First-principles data

| crystal | space group | functional | remark | result |
|---|---|---|---|---|
| Cs2HPO4·2H2O | P2_1/c | DFT-r2SCAN | - | highest lattice vibrational frequency 3454 cm⁻¹; maximum ωLO(Γ) 3454 cm⁻¹; average phonon frequency 834 cm⁻¹; θD (from mean phonon frequency) 1601 K; largest frequency gap in the phonon band structure 1090 cm⁻¹; energy of zero-point lattice vibrations 155.2 meV/atom |
| SrPd4F12 | Im-3 | DFT-r2SCAN | has imaginary modes; may be too low, without LO-TO splitting | highest lattice vibrational frequency 549 cm⁻¹ |